Computed values

Q: What does ωB97M-V//r²SCAN+rVV10 give for Mo(CO)6 adsorbed on amorphous HfO2 with 6.7 F per nm² (coverage 0.84 per nm², intact) (remark: not checked against measurements; one small patch, and a learned potential made the glass; the surface is metastable, as it has a lower form)?
A: The adsorption energy, negative when adsorption is favourable is -0.96 eV.

Task: estimate the r²SCAN+rVV10 result for the Ru(0001)/w-AlN(0001)/Ru(0001) junction in short circuit (8 cation planes thick, hcp Ru strained to fit the film, abrupt single-domain model, with 2/3 N added for each outermost cation at its top interface, polarized away from the top interface, at the interface that the polarization points away from) (remark: not checked against measurements).
Answer: distance along the interface normal from the film's last cations to the 1st electrode layer 3.21 Å, rumpling of the electrode's first atomic plane 0.05 Å, areal Bader charge density of the nearer half of the electrode 5.01 e/nm², average net Bader charge of the outermost N in the film -1.34 e and signed distance from the film's outermost cation plane to its outermost nitrogen atom (outward positive) 1.99 Å

Task: estimate the HSE06 result for substitutional vanadium on the Zr site in monoclinic ZrO$_{2}$ [P2$_{1}$/c, No. 14] (charge 0, spin 1/2, about C1 symmetry, nucleus: O with 1 V at 1.87 Å and 2 Zr at 2.09 to 2.18 Å, 1.87 Å from the atom with the most spin).
Answer: ¹⁷O A-tensor eigenvalue of smallest magnitude -8.41 MHz, ¹⁷O A-tensor eigenvalue of intermediate magnitude 8.86 MHz, oxygen-17 hyperfine interaction tensor eigenvalue farthest from zero 12.5 MHz and core spin-polarisation contribution to A$_{iso}$(¹⁷O) 0.74 MHz

Q: What does r2SCAN give for an O atom (bonded to 2 In, 1 Ga and 1 Zn; 3.20 Å from the defect) at an O vacancy holding one H (charge -1; as H on metal; the missing O was bonded to 2 In and 2 Zn; nearest metals In at 1.4 Å, In at 2.3 Å, Zn at 2.4 Å, Zn at 3.1 Å and Zn at 3.1 Å) in a-In–Ga–Zn–O with cation ratio In:Ga:Zn = 2:1:3 (remark: not checked against measurements; a learned potential made the glass; it may ionize in a larger cell; metals trap two of the electrons, and in HSE06 such forms are almost never as stable as charge +1; without the cell's charged background, about 0.2 eV higher per unit of positive charge; with the core hole its sign may differ)?
A: The initial-state O 1s binding energy relative to the average for oxygen in the defect-free film is -0.11 eV and the initial-state oxygen 1s core-electron binding energy minus that of the same atom without the defect is -0.19 eV.

Q: What does r2SCAN give for the 13 O atoms (those within 4 Å of the defect) at an O vacancy holding one H (charge +1; as H on metal; the missing O was bonded to 1 In and 2 Ga; nearest metals Ga at 1.8 Å, Ga at 1.9 Å, In at 2.4 Å, Ga at 3.2 Å and Ga at 3.5 Å) in amorphous In-Ga-Zn oxide (In:Ga:Zn = 1:4:1) (remark: not checked against measurements; a learned potential made the glass; without the cell's charged background, about 0.2 eV higher per unit of positive charge)?
A: The initial-state contribution to the mean oxygen 1s binding-energy shift from the same atoms in the absence of the defect is 0.13 eV.

Task: estimate the PBEsol on HSE06 geometries result for the B$_\text{Mg}$-F$_\text{O}$ associate in MgO (magnesium oxide) (charge +1, spin 1/2, about Cs symmetry).
Answer: total net spin on boron atoms 0.55 electrons, total net spin on fluorine atoms 0.05 electrons, total net spin on magnesium atoms 0.12 electrons and total net spin on oxygen atoms 0.29 electrons

Task: estimate the r²SCAN+rVV10 result for Sn_4 supported on the 0.5 ML (2×1) phase of O chemisorbed in the threefold hollows of Mo(110) (lowest flat-lying form).
Answer: r$_{min}$(Sn-Sn) within the cluster 2.91 Å, distance to the nearest surface O atom 2.15 Å, Q$_{Bader}$ of the cluster 1.45 e, cluster net spin magnetic moment from Hirshfeld analysis 0.0 μ_B and cluster–substrate binding energy excluding the relaxation of the detached cluster (positive = bound) 7.49 eV

Task: estimate the r²SCAN+rVV10 result for a short-circuited V(001)/KNbO$_{3}$(001)/V(001) capacitor with a tetragonal P4mm film (17 cation planes thick, ending in KO, bcc V strained to fit the film, started as one domain, polarity named as it started, at the interface that the polarization points toward) (remark: not checked against measurements; the electrode is strained by up to 5.8%; the film split into two opposed domains, so its polarization and field are only means).
Answer: O(film)–V(electrode) contacts per unit interface area 6.3 per nm², shortest O(film)–V(electrode) distance 1.76 Å, mean interfacial bond length between film O and electrode V 1.76 Å, K(film)–V(electrode) contacts per unit interface area 31.7 per nm², shortest K(film)–V(electrode) distance 2.74 Å and mean interfacial bond length between film K and electrode V 3.39 Å

Q: What does HSE06 give for a Rh$_\text{Ga}$ center in β-Ga$_{2}$O$_{3}$ (charge +2, spin 1, on the Ga site with 6 O at a mean 2.00 Å, about Cs symmetry, nucleus: O with 1 Rh at 1.91 Å and 2 Ga at 1.91 to 2.05 Å, 1.91 Å from the atom with the most spin, mean of 2 alike)?
A: The p-orbital spin population in the atom's PAW sphere is 0.207 electrons.

Task: estimate the r²SCAN + a Boltzmann size-effect model result for CoPtO$_{2}$ (cobalt platinum oxide) [R$\bar{3}$m, No. 166] ((0001) top surface, current in that plane and perpendicular to [11-20], single crystal with fully diffuse surfaces) (remark: not checked against measurements; its bulk resistivity comes from a calculation that missed its lab check).
Answer: line resistivity at 295 K (5 nm CD, aspect ratio 1) 28.1 micro-ohm cm, line resistivity at 295 K (10 nm CD, aspect ratio 1) 15.1 micro-ohm cm and line resistivity at 295 K (20 nm CD, aspect ratio 1) 8.54 micro-ohm cm

Task: estimate the RPBE at r²SCAN's lattice result for Al on Ga's site next to interstitial N in wurtzite GaN [P63mc] (charge +3, C3v symmetry).
Answer: bond length r(N–N) in the defect center (72-site supercell, one k point) 1.138 Å and average Al–N bond length (4 bonds of the defect Al, 72-site supercell, single k-point) 1.871 Å

Q: What does rev-vdW-DF2 give for the surface reaction of adsorbed SiH$_{4}$ with adsorbed I, giving adsorbed SiH$_{3}$ and HI, on the mixed Sc/Si-terminated (010) face of ScSi with axes ordered c < a < b (remark: not checked against measurements)?
A: The Δ$_{r}$E for separately adsorbed species is 2.14 eV.